With r2SCAN meta-GGA, we obtain for AlAs (aluminum arsenide) (F$\bar{4}$3m) (strained along the (110) plane normal, no lateral cell relaxation) a d(Al–As) of the most stretched bond at tensile strain ε = 33% of 3.010 Å.